r2SCAN+rVV10 on rescaled rev-vdW-DF2 geometries predicts that Ru(10-11) with one Ru atom 0.3 Å below the surface replaced by Pt (remark: the same calculation in rev-vdW-DF2 missed its lab check on pure metals) has a substitution energy of Pt for Ru relative to bulk Pt and bulk Ru of -0.79 eV and a segregation energy relative to the equivalent site 4.4 Å below the surface (negative if this site is favored) of -0.76 eV.

ωB97M-V/SMD//B3LYP-D4 gives the aqueous cleavage of the Si-C bond of Si(OH)3-CH3 (a cluster model of a low-k organosilicate) by HF2⁻ (2 further explicit waters, etchant at 1 mol/L, associative path) (remark: this method missed its lab check) a ΔG of the reactant complex vs. separated reactants (25 °C) of 6.0 kJ mol⁻¹, a ΔG_TS1 relative to the sum of the isolated reactants (Si–F bond making, T = 25 °C) of 53.9 kJ mol⁻¹, a free energy ΔG of the reaction intermediate referenced to infinitely separated reactants (adduct, 25 °C) of 42.7 kJ mol⁻¹, a Gibbs free energy of TS2 (Si–C bond cleavage with H transfer) relative to the separated reactants at 25 °C of 149.6 kJ mol⁻¹ and a Gibbs energy ΔG of the post-reactive complex relative to the reactants at infinite separation (25 °C) of -90.9 kJ mol⁻¹.

DFT (LDA) gives La/V co-doped tetragonal HfO₂ (P42/nmc) with 3.12% La and 3.12% V on the cation sites (cell and ions relaxed to zero stress, single Hf₃₀LaVO₆₄ SQS cell) (remark: the same calculation in r2SCAN+rVV10 missed its lab check; the tetragonal cell is distorted, and is tetragonal only on average; linear only in small fields) a ⟨ε^S⟩, static relative permittivity of 35.4, a smallest principal static relative permittivity, strain-clamped of 20.4, an ε2^S (static, ε1^S ≤ ε2^S ≤ ε3^S, principal values) of 35.3 and an ε_max^S (static, largest principal value) of 50.6.

r2SCAN ΔSCF on r2SCAN+rVV10 geometries gives an In atom (bonded to 3 C, and to O of the surface) of intact adsorbed InMe3 on AlN(10-10) with coadsorbed OH and H, one on each first-layer Al and N atom, respectively (adsorbed at an areal density of 1.08/nm²) (remark: its lab check passed, but had no case like this; the surface is metastable, as it has a lower form; its calibration, in a metal, may not carry over) an In 3d5/2 core ionization energy (relative to the vacuum level of the surface with no adsorbate, calibrated using one experimental peak) of 448.58 eV.

DD-PBE0 on HSE06 geometries gives an As–Mg defect pair (As_Si–Mg_Si) in 4H-SiC (4H polytype, charge +1, spin 1, on the hexagonal site of Si and the quasi-cubic site of Si, about Cs symmetry, nucleus: Si with 4 C at 1.85 to 1.88 Å, 1.85 Å from the atom with the most spin, mean of 2 alike) an atomic spin population (Voronoi partitioning) of 0.005 electrons.

hybrid DFT (HSE06) gives an O vacancy holding one H (charge 0; as H on metal; the missing O was bonded to 1 In, 1 Ga and 1 Zn; nearest metals Zn at 1.4 Å, Ga at 2.0 Å, In at 3.0 Å, In at 3.2 Å and Ga at 3.3 Å) in amorphous InGaZnO4 (cooled at 270 K/ps) (remark: not checked against measurements; a learned potential made the glass; it may ionize in a larger cell) an energy relative to the average of the two neighboring charge states (positive if this form is never stable) of 2.17 eV.

HSE06 on r2SCAN geometries predicts that an O atom (bonded to 2 Ga and 2 Zn; 3.12 Å from the defect) at an O vacancy with one H 4.0 Å away (charge -1; as H on metal; the missing O was bonded to 2 Ga and 2 Zn; the metals nearest to the vacant site are Ga at 1.3 Å, Zn at 1.8 Å, Zn at 2.1 Å, Zn at 3.2 Å and Zn at 3.4 Å) in amorphous GaZnO_x (Ga/Zn = 1/1) (remark: such values missed their lab check; a learned potential made the glass; metals trap two of the electrons) has a ¹⁷O quadrupolar coupling constant C_Q of -1.97 MHz.

HSE06 + transition-state theory with r2SCAN prefactors predicts that a substitutional H on an O site in amorphous indium lanthanum oxide (In/La = 5/1) (average over sites) (remark: a learned potential made the glass; not checked against measurements; in r2SCAN it would probably ionise first at some sites) has a log10 of the hop rate (s⁻¹) for the lowest-barrier H jump between metal atoms, charge state +1, 100 °C of -17.3, a log10 of the hop rate (s⁻¹) for the lowest-barrier H jump between metal atoms, charge state +1, 250 °C of -8.5 and a log10 of the hop rate (s⁻¹) for the lowest-barrier H jump between metal atoms, charge state +1, 400 °C of -3.6.

PBEsol ΔSCF on r2SCAN+rVV10 geometries predicts that a surface Hf atom (bonded to 4 O, and to 2 F of the adsorbate; 0.8 Å below the adsorbate-free surface's top heavy atom) beside reacted BF3 (split into BF2 (on Hf and O) and F (on Hf)) on bare monoclinic HfO2(001) (coverage 0.95 per nm²) (remark: its lab check passed, but had no case like this; the surface is metastable, as it has a lower form; other products may be lower; less sure for a transition metal in a compound) has a Hf 4f7/2 CLS relative to the substrate component of 0.29 eV.

hybrid DFT (HSE06) gives a Nb–vacancy defect pair (Nb_Zr–V_Zr) in monoclinic ZrO₂ (global-minimum configuration found for each charge state) (remark: not checked against measurements) a lowest principal value of the defect elastic dipole, q = -3, Fermi energy at the valence-band maximum (expansion positive) of -5.7 eV, a middle of the three eigenvalues of the elastic dipole P, charge state q = -3, Fermi level pinned at the VBM, P > 0 for expansion of 1.4 eV and a highest elastic dipole principal value for the defect with charge -3, Fermi level at the top of the valence band (expansion positive) of 12.2 eV.

r2SCAN+rVV10 predicts that a free-standing (100) slab of polar orthorhombic (Pca21) HfO₂ with 6 cation layers (1 Ba_Hf (top cation layer) + 1 V_O per 1×2 cell, cell area 51 Å², clean slab, polar axis ∥ [001]) (remark: not checked against measurements; the doped film is only metastable; the k-mesh can miss a band edge) has an ionization energy of the surface near the dopants of 5.72 eV, an ionization energy I of the face farther from the dopants of 7.67 eV, an electron affinity Eea of the film face nearer the dopant atoms of 2.09 eV, an electron affinity Eea of the film face away from the dopants of 4.04 eV and a calculated energy gap (counting any surface states) of 3.63 eV.

hybrid DFT (HSE06) predicts that F on O's site in amorphous Ga-Zn oxide (Ga:Zn = 5:1) (at an O site originally bonded to Ga at 1.90 Å, Ga at 1.92 Å, Zn at 2.01 Å, Zn at 2.12 Å) (remark: a learned potential made the glass; not checked against measurements; one site in one model; one of its charges may have a lower form; includes a lasting rearrangement of the glass) has a transition level (-/+) below Ec of -0.40 eV.